{"compound": "(101)-oriented alpha-cristobalite SiO2 with 4.9 Q3 Si-OH surface sites per nm²", "system": "band of the rock of CH2 bonded to C and Mo (mixed with the rock of CH3 bonded to C; one mode per cell) at the reacting site after the step O-MoCl4* + BEt3 → O-MoEtCl3* + BEt2Cl (earlier: MoCl5 binds at O-H and loses Cl as HCl), cell area 1.6 nm²", "method": "rev-vdW-DF2", "remark": "such values missed their lab check in r2SCAN+rVV10; the product may have lower forms", "harm. freq. [cm-1]": 744}
{"compound": "AbA BcB-stacked Janus bilayer MoSSe (S-Mo-Se/Se-Mo-S)", "system": "under 1 GPa of vertical compressive stress, atomic planes lettered upward, capitals mark anions", "method": "HSE06 on r2SCAN+rVV10 geometries", "remark": "not checked against measurements", "energy splitting of the two highest occupied bands at K [meV]": 56, "average electrostatic potential at the top-layer atoms relative to the bottom-layer atoms [mV]": -44.3}